Computed values

With HSE, we obtain for VZn2CdGa3 in C2/m a formation energy of -0.05 eV per atom.

Calculations on a neutral Zn-on-Zr antisite in Hf3Zr3ZnBi2 in P31m (27 atoms per supercell) with HSE yield a density of states within about 0.4 eV of the Fermi level of 0.450 states/eV per atom.

Calculations on the (100) surface of AlBiO4 in Cmmm (13.0 Å film) with r²SCAN yield a surface energy of 1.69 J/m².

With MACE-MPA-0 (machine-learned potential), we obtain for a substitutional As impurity at the N site (next to 1 Al, 1 Ge and 2 Mg) in MgAl2GeN4 in Pm (1 out of 16) a substitution energy of 4.59 eV.

With GGA-PBEsol, we obtain for a neutral Al-on-As antisite in GaAl3P2As2 in P-4m2 (32 atoms per supercell) (remark: doubtful: the moment doesn't fit the electron count, so bands are partly filled on this k-mesh) a net spin moment of the cell of 0.575 μB and a largest spin moment on one atom of 0.048 μB.

Calculations on TiTa2Si2 in P4/mbm with HSE yield a density of states within about 0.4 eV of the Fermi level of 0.230 states/eV per atom.

Calculations on a (010)-oriented surface of Ru2PtAl3 in Cmmm (t_film = 12.6 Å) with GGA-PBEsol yield a surface energy of 2.58 J/m².

With DD-PBE0, we obtain for a substitutional Si impurity at the Al site (next to 3 As and 1 P) in In3Al3PAs5 in Pm (1 out of 6) a calculated gap between filled and empty levels of 0.000 eV.

Calculations on a neutral K-on-Cs antisite in Cs2KCdF6 in C2/m (30 atoms per supercell) with HSE (remark: doubtful: a missing or small moment may come from starting with too little spin, or none) yield a density of states within about 0.4 eV of the Fermi level of 0.537 states/eV per atom.

With BEEF-vdW, we obtain for a (10-11)-oriented surface of HfTa2Nb2 in R-3m (t_film = 11.7 Å) a density of states within about 0.2 eV of the Fermi level of 1.472 states/eV per atom.

Calculations on a neutral O interstitial defect in TaCuAl6 in P4/mmm (32 atoms per supercell) with GGA-PBEsol yield a density of states within about 0.4 eV of the Fermi level of 0.460 states/eV per atom.

With MS0, we obtain for a (11-20)-oriented surface of WCo in R-3m (t_film = 8.0 Å) a density of states within about 0.2 eV of the Fermi level of 0.882 states/eV per atom, a spin polarisation near the Fermi level of -10.58 % and a largest spin moment on one atom of 1.613 μB.

Calculations on a (110)-oriented surface of HgSe in Pmn2_1 (t_film = 7.8 Å) with GGA-PBEsol yield an ionization energy of 5.43 eV. In the lab, HgSe (F-43m) shows an ionisation energy of 5.8 eV (photoelectric threshold).

With vdW-DF2, we obtain for MoCu2Ru2Ni3 in Pmm2 a density of states within about 0.4 eV of the Fermi level of 1.266 states/eV per atom and an energy of mixing from MoRu4Ni3 and MoCu4Ni3 in the Pmm2 structure of 30.82 meV/atom.

With r²SCAN, we obtain for Bi substituting for Sn (site 2 of 2) in MgSn4Te5 in C2/m (1 in 12) (remark: doubtful: it includes the strain energy of another functional's geometry) a substitution energy of 0.73 eV.

Calculations on a (100)-oriented surface of TiGeO4 in I-4m2 (t_film = 3.7 Å) with r²SCAN yield a calculated band gap of 4.08 eV.

Calculations on a neutral Al-on-Ti antisite in Ti2Al5 in I4/mmm (35-atom cell) with r²SCAN yield a mean outward shift of the defect site's first shell of neighbours of -0.026 Å and a largest shift of a host atom of 0.095 Å.

With r²SCAN, we obtain for a neutral Au-on-Ag antisite in Au5Ag4Zn4 in P-1 (26-atom supercell, elemental reference states) a formation energy of -0.17 eV.

With HSE, we obtain for a neutral Au vacancy (next to 6 Au, 2 Ga and 6 Mg) in Mg5Au6Ga in C2/m (24 atoms per supercell) (remark: doubtful) a density of states within about 0.4 eV of the Fermi level of 0.267 states/eV per atom.

With vdW-DF-cx, we obtain for a substitutional W impurity at the Zr site (15-fold site) in Zr3AlN in Cmcm (1 out of 18) (remark: doubtful: it includes the strain energy of another functional's geometry) a substitution energy of 1.69 eV.

With r²SCAN, we obtain for a (010)-oriented surface of La2IrPd in P2_1/m (t_film = 4.4 Å) a work function of 2.32 eV.

Calculations on a substitutional Fe impurity at the Ti site in Zn2TiO4 in P4_322 (1 out of 4) with WC yield a net spin moment of the cell of 2 μB and a largest spin moment on one atom of 1.791 μB.

With HSEsol, we obtain for YPt9Ga2 in P4/mmm a density of states within about 0.4 eV of the Fermi level of 0.457 states/eV per atom.

Calculations on a (100)-oriented slab of Au3Sn4 (around 8 Å in thickness, indices relative to the ordered structure's axes, outermost Sn exchanged for Bi) with MVS yield a work function of 4.20 eV.